Ti5Rh (#12), [001], [010] shear strain component = +2.25% by r²SCAN => DOS within ~0.2 eV of EF 1.330 states/eV per atom, strain-induced change in total energy 1.684 meV atom⁻¹, shear stress σs 1.494 GPa
tantalum disulfide (#160), P = 6 GPa by rVV10 => DOS within ~0.2 eV of EF 0.777 states/eV per atom, average electron speed at the Fermi level 2.749 10⁵ m/s, polycrystalline shear modulus in the Voigt-Reuss-Hill approximation 46.31 GPa, Young's modulus E in the Hill approximation 119.1 GPa, elastic constant C11 225.2 GPa, elastic constant C12 81.24 GPa